Compound, Space group, System, Functional, Calculated band gap [eV], experiment
orthorhombic ZrNi5, No. 65, -, vdW-DF-cx, 0.00, "ZrNi5 (AuBe5 type, F-43m): band gap = 0 eV (a metal, no gap)"
cubic niobium monoxide, No. 221, -, HSEsol+SOC, 0.00, "band gap = 0 eV (NaCl type, a metal, no gap)"
orthorhombic LiZr3, No. 59, -, LDA, 0.00, -
monoclinic ordered CuIn0.5Ga0.5O2, No. 10, -, DD-PBE0, 2.20, -
low-pressure magnesium boron nitride, -, -1.5% [1-100] uniaxial strain, r2SCAN, 1.81, -
BaPdSb, P-6m2, -, HSE06, 0.00, -
rhombohedral Mo2Ru4AgAl, No. 166, -2.4% [0001] uniaxial strain, TM, 0.00, -
orthorhombic ordered Ba0.5Ca0.5IrGe3, No. 38, under 12 GPa, r2SCAN, 0.00, -